DFT results

crystal & symmetry & case & method & remark & result \\
\hline
reactant complex for gas-phase abstraction from Hf(CH$_3$O)$_4$ by NH$_2$ to give Hf(CH$_3$O)$_3$(HCHO) and NH$_3$ & - & doublet & ωB97M-V//ωB97X-D3(BJ) & not checked against measurements & enthalpy change from the free reactants at 298 K -43.7 kJ mol⁻¹ \\
solid Ti(C4H12AsClN2)(NMe2)Cl3 (C4H12AsClN2 has SMILES CN(C)[As](Cl)N(C)C) & - & molecular crystal, space group P21/c, 4 formula units per primitive cell & PBE0-D4//rev-vdW-DF2 & the same calculation in rev-vdW-DF2 missed its lab check on differences between like compounds; melting and decomposition are ignored; this method overstates metal-organics' vapor pressures, on average over tenfold & log10 of the 25 °C saturation vapor pressure in Pa -3.0; log10 of the 125 °C saturation vapor pressure in Pa 1.9; log10 of the 175 °C saturation vapor pressure in Pa 3.5; log10 of the 225 °C saturation vapor pressure in Pa 4.8; T$_{sub}$(P$_{vap}$ = 1 Torr) 403 K \\
wurtzite GaN & P63mc & Li on Ga's site next to interstitial H, in its lowest form at each charge & DD-r2SCAN & not checked against measurements & Ω$_{rel}$ at q = 0 4.9 Å3; strain derivative of the formation energy in charge state 0 under tensile biaxial strain in the (001) plane -89 meV/%; lowest slope of formation energy vs. tensile strain among defect orientations, uniaxial stress along [100], charge 0 -52 meV/%; strain derivative of the defect formation energy for uniaxial stress along [100] (tensile strain positive), charge state 0, maximum over defect orientations -19 meV/% \\
tungsten & Im$\bar{3}$m & random distribution of Ge on the W sublattice, 6.0 per 100 lattice sites & LDA on PBEsol geometries & - & Fermi-level DOS per atom 0.44 states/(eV atom) \\
2H-MoSe2 & P63/mmc & Er on Mo's site & DD-RSH-CAM & a charge may not be stable; this method missed its lab check & lowest thermodynamically stable charge state -3 e \\
CH$_3$CCH(a) → CH$_2$CCH(a) + H(a) on the Al-terminated (100) face of NiAl & - & - & harmonic transition-state theory on RPBE//rev-vdW-DF2 & - & log10(k$_f$/s⁻¹) at 200 °C 0.6; log10(k$_f$/s⁻¹) at 300 °C 2.7; log10(k$_f$/s⁻¹) at 400 °C 4.2; log10 of the reverse rate constant in s⁻¹ at 300 °C, per site at unit coverages 1.0; log10 of the reactive sticking probability at 300 °C 0.0 \\
glassy Ga$_2$O$_3$ & - & Ga atom (bonded to 5 O; 2.29 Å from the defect) at an O vacancy (charge 0; the missing O was bonded to 4 Ga; nearest metals Ga at 2.0 Å, Ga at 2.1 Å, Ga at 2.3 Å, Ga at 2.3 Å and Ga at 3.1 Å) & r²SCAN & not checked against measurements; a learned potential made the glass; with the core hole its sign may differ & initial-state Ga 1s core-level binding energy shift relative to the Ga average in the defect-free film -0.28 eV; initial-state contribution to the Ga 1s binding energy shift, referenced to the same atom with no defect present -0.22 eV \\
monoclinic zirconia & P2$_1$/c & F$_{O}$–F$_{i}$ center, charge -1, spin 1/2, on the O site with 3 Zr at a mean 2.09 Å, about C1 symmetry, nucleus: O with 4 Zr at 2.17 to 2.30 Å, 2.19 Å from the atom with the most spin & r2SCAN on HSE06 geometries & in a test radical the isotropic part was over 25% off the all-electron value & ¹⁷O isotropic hyperfine coupling constant -1.17 MHz; ¹⁷O dipolar hyperfine coupling T (A∥ = a$_{iso}$ + 2T) -3.95 MHz \\
paraguanajuatite (bismuth selenide) & - & Ar$_{i}$ defect & DD-RSH-CAM & the carriers may be the host's own; a charge may not be stable; a lower state may be missing; a further charge may be stable; this method missed its lab check & lowest thermodynamically stable charge state 0.00 e \\
AlN(10$\bar{1}$0) with 1 ML OH atop surface Al and 1 ML H atop surface N (one per site) & - & band of the C-H stretch of CH3 bonded to N (the 3rd highest in wavenumber of 3 such; one mode per cell) at the reacting site after the step O-H* + Hf(NMe2)4 → O-Hf(NMe2)3* + HNMe2, 0.9 nm² cell & rev-vdW-DF2 & the product may have lower forms & harmonic vibrational wavenumber ν̃ 2822 1/cm \\
InGaZnO$_4$ with an amorphous structure & - & reaction In-O + H2 → In-H + H-O of one molecule with one In-O bond, at one 2.09 Å bond picked for a low transition state, with the attacked In bonded to 5 O, and the leaving O to 1 Zn and 2 In at angles of 93° and 132° to the bond & rev-vdW-DF2 on r2SCAN+rVV10 geometries & barely checked against measurements; a learned potential made the glass; other bonds change too; probably about 0.2 eV too low, to judge by coupled cluster on molecules; the search is unsure in glasses with a metal; reducing the cations instead may be far more favourable; includes a lasting rearrangement of the glass & E$_{TS}$ (vs. free gas + empty glass) 0.67 eV \\
rhodium aluminide & Pm$\bar{3}$m & vacancy-mediated migration of Ti, on Rh's site, paired with a vacancy of Rh & r²SCAN & not checked against measurements; an upper bound; activation energies built on it missed their lab check & migration barrier in all three dimensions 3.66 eV; highest transition-state energy among the impurity hops, referenced to the ground-state impurity–vacancy complex 2.50 eV \\
a-In–Ga–Zn–O with cation ratio In:Ga:Zn = 2:3:1 & - & Ga atom (neighbours O at 1.82, 1.82, 1.85 and 1.88 Å; nearest metal Zn at 2.95 Å; 2.29 Å from the defect) at interstitial H (charge +1; as a hydroxyl; nearest metals Ga at 2.3 Å, Ga at 2.5 Å, Ga at 2.5 Å, Ga at 2.9 Å and Zn at 3.0 Å) & LAK ΔSCF on r2SCAN geometries & not checked against measurements; a learned potential made the glass; includes a lasting rearrangement of the glass; without the cell's charged background, about 0.2 eV higher per unit of positive charge & ΔBE(Ga 2p) relative to the Ga mean in the defect-free film 0.57 eV \\
borosilicate glass with an atomic ratio B:Si = 4:15 (modeled as Si$_{30}$B$_8$O$_{72}$) & - & reaction B-O + HCl → B-Cl + H-O of one molecule with one B-O bond, at one 1.36 Å bond picked as typical, with the attacked B bonded to 3 O, and the leaving O to 1 B and 1 Si at an angle of 149° to the bond, in the product & r2SCAN+rVV10 & the glass is a bond-switching model; the attacked bond doesn't fully break & separation between the B under attack and the departing O 1.73 Å; distance between the attacked B and the Cl of the molecule 1.85 Å; distance between the attacking molecule's chlorine and the transferring hydrogen 3.18 Å; distance d(O–H) between the leaving and transferred atoms 0.97 Å \\
α-cristobalite SiO2(101) with 4.9 single silanols per nm² & - & reaction O-SiH3* + OH → O-SiH2(OH)* + H (ligand's substitution by a radical; following O-H* + SiH3(NiPr2) → O-SiH3* + HNiPr2; the grafted Si is bonded to one O of the surface), 1.63 nm² cell & RPBE//r2SCAN+rVV10 & not checked against measurements; no saddle was found & overall E$_a$ (max. rise from any state to a later state, incl. desorption) 0.00 eV \\
an extra B atom in amorphous Ti35Al15N50 & - & in one cell, at the most stable site, with nearby atoms N 1.52, Al 2.17, Ti 2.28, Ti 2.45, Ti 2.56, Ti 2.57, Ti 2.67 Å away, without zero-point energy & r²SCAN & not checked against measurements; a most stable site has a host atom moved to another place, and a lower one may have been missed; a learned potential made the glass & dissolution energy at the most stable site, per atom, with α-rhombohedral B as reference 0.14 eV \\